crystal	symmetry	theory	bulk modulus K [GPa]
La4Sb2AsN2	C2/m	r2SCAN+rVV10	41
BaAg2GeAs	I4mm	r2SCAN	61